Calculated properties

* Ti2Rh3Co3 [P-4m2]: PBE formation enthalpy -0.43 eV per atom
* magnesium diselenite [Pbcn]: LDA (remark: doubtful: it includes the strain energy of another functional's geometry) formation enthalpy -1.42 eV per atom
* TiSnSe4 [P2/m]: rVV10 formation enthalpy -0.64 eV per atom
* In3Ga2P3As2 [Cm]: r2SCAN (remark: doubtful: it includes the strain energy of another functional's geometry) formation enthalpy -0.40 eV per atom